Computed values

Formula & Case & Theory & Remark & Result \\
\hline
decomposition of adsorbed CCCO to adsorbed C2 and adsorbed CO on the Rh(100) surface & - & harmonic transition-state theory on optB88-vdW//rev-vdW-DF2 & the same calculation in rev-vdW-DF2 missed its lab check on barriers & log10 k_fwd (s⁻¹) at 200 °C 7.3; log10 k_fwd (s⁻¹) at 300 °C 8.3; log10 k_fwd (s⁻¹) at 400 °C 9.1; base-10 logarithm of the per-site reverse rate constant in s⁻¹ at 300 °C and unit coverages 3.5 \\
CH2C(O)CHC(CH)O* + O* → CHC(O)CHC(CH)O* + OH* on Ir(100) & - & harmonic transition-state theory on RPBE//rev-vdW-DF2 & - & log10 of the forward rate constant in s⁻¹ at 200 °C, per site at unit coverages 1.0; log10 of the forward rate constant in s⁻¹ at 300 °C, per site at unit coverages 3.1; log10 of the forward rate constant in s⁻¹ at 400 °C, per site at unit coverages 4.6; base-10 logarithm of the per-site reverse rate constant in s⁻¹ at 300 °C and unit coverages 1.1 \\
RuF5* → RuF4* + F* on Ru(0001) precovered with 7.9 NH/nm² & 1.02 nm² of surface per periodic cell & harmonic transition-state theory on optB88-vdW//rev-vdW-DF2 & the same calculation in rev-vdW-DF2 missed its lab check on clean surfaces' barriers; the layer rearranges into a higher form than its reference, and a lower one may exist; may be too fast, as any rise to the separated fragments isn't counted & log10 k_fwd (s⁻¹) at 200 °C 7.9; log10 k_fwd (s⁻¹) at 300 °C 9.0; log10 k_fwd (s⁻¹) at 400 °C 9.7; log10 γ (reaction probability per gas-phase collision with the surface, no blocking by the layer, 300 °C) 0.0 \\
MoO2Cl2* → MoOCl2* + O* on Mo(110) precovered with 14.3 Al/nm² & 1.12 nm² of surface per periodic cell & harmonic transition-state theory on rev-vdW-DF2 & this method missed its lab check on clean surfaces' barriers; it may split as it lands; may be too fast, as any rise to the separated fragments isn't counted & log10 k_fwd (s⁻¹) at 200 °C 7.9; log10 k_fwd (s⁻¹) at 300 °C 8.9; log10 k_fwd (s⁻¹) at 400 °C 9.6 \\
reaction Ni(tmeda)Cl2* → Ni(tmeda)Cl* + Cl* on Ni/Si-terminated NiSi(111) precovered with 2.6 Si per nm² & 1.54 nm² cell, tmeda: tetramethylethylenediamine & harmonic transition-state theory on optB88-vdW//rev-vdW-DF2 & the same calculation in rev-vdW-DF2 missed its lab check on clean surfaces' barriers; an adsorbed state may be short-lived; the surface itself rearranges; may be too fast, as any rise to the separated fragments isn't counted; further bonds break past the saddle & log10 k_fwd (s⁻¹) at 200 °C 10.4; log10 k_fwd (s⁻¹) at 300 °C 10.8; log10 k_fwd (s⁻¹) at 400 °C 11.0 \\
reaction Ni(iPr-amd)2* → Ni(CH3CH(CH2)NC(CH3)NCH(CH3)CH3)(iPr-amd)* + H* on Al/Ni-terminated NiAl(110) precovered with 0.6 iPr-amd per nm² & 1.64 nm² cell, iPr-amd: N,N'-diisopropylacetamidinate & harmonic transition-state theory on optB88-vdW//rev-vdW-DF2 & the same calculation in rev-vdW-DF2 missed its lab check on clean surfaces' barriers; the layer rearranges into a higher form than its reference, and a lower one may exist; may be too fast, as any rise to the separated fragments isn't counted & log10 k_fwd (s⁻¹) at 200 °C 2.8; log10 k_fwd (s⁻¹) at 300 °C 4.7; log10 k_fwd (s⁻¹) at 400 °C 6.0 \\
the reaction SiH2I2* → SiHI2* + H* on Si-terminated tetragonal WSi2(112) precovered with 6.4 CH per nm² & 1.24 nm² cell & harmonic transition-state theory on r2SCAN+rVV10//rev-vdW-DF2 & the same calculation in rev-vdW-DF2 missed its lab check on clean surfaces' barriers; the surface itself rearranges; the layer rearranges into a higher form than its reference, and a lower one may exist; the saddle is mainly another motion than the bond's breaking & log10 k_fwd (s⁻¹) at 200 °C 5.2; log10 k_fwd (s⁻¹) at 300 °C 6.4; log10 k_fwd (s⁻¹) at 400 °C 7.2; base-10 logarithm of the per-site reverse rate constant in s⁻¹ at 300 °C and unit coverages -0.8 \\
surface reaction Si(CH3)(CHCH2)* → SiCH3* + CH2CH* on θ-phase CuAl2(101) (Al/Cu termination) & - & harmonic transition-state theory on r2SCAN+rVV10//rev-vdW-DF2 & the same calculation in rev-vdW-DF2 missed its lab check on barriers; the surface itself rearranges & log10 k_fwd (s⁻¹) at 200 °C 6.3; log10 k_fwd (s⁻¹) at 300 °C 7.5; log10 k_fwd (s⁻¹) at 400 °C 8.4; base-10 logarithm of the per-site reverse rate constant in s⁻¹ at 300 °C and unit coverages 5.6 \\